DFT results

Formula, Space group, System, Theory, Surface energy σ [J m⁻²]
In2GaAs2Sb, Imm2, "(1 0 0) surface, 6.5 Å film", DFT (PBEsol), 0.58